Simulation summary

When a Hf atom (in C6H17HfN3; bonded to 3 N and C, and to 2 O of the surface) of the adsorbed product of the step O-Hf(NMe2)3* + O → O-Hf(NMe2)2(NMeCH2)* + OH (earlier: Hf(NMe2)4 binds at O-H and loses NMe2 as HNMe2) on hydroxylated monoclinic HfO2(-111), with 2.3 terminal OH and 2.3 bridging OH per nm² (coverage 0.76 per nm²) is calculated with HSE06 ΔSCF on r²SCAN+rVV10 geometries (remark: its lab check passed, but had no case like this; its calibration, in a metal, may not carry over; the product may have lower forms; less sure for a transition metal in a compound), the core-level Hf 4f7/2 binding energy (from the vacuum level of the adsorbate-free surface, calibrated to one measured line) is 20.56 eV.